* clean Ru(0001) surface, reaction [C6H15O3Si]* + Hf(MeCp)2Me(OMe) → Me* + [C6H15O3Si]Hf(MeCp)2(OMe)* (Hf(MeCp)2Me(OMe) = methoxo(methyl)bis(methylcyclopentadienyl)hafnium) at a full inhibitor layer of trimethoxy(propyl)silane (bound by Si(nPr)(OMe)3 → SiC6H15O3* + ½ H2; 1.9 per nm²), 1.57 nm² supercell: r2SCAN+rVV10 interatomic distance between the reacting hafnium and oxygen atoms at the transition state 3.18 angstrom, interatomic distance between the reacting hafnium and carbon atoms at the transition state 3.24 angstrom, interatomic distance between the reacting carbon and ruthenium atoms at the transition state 2.28 angstrom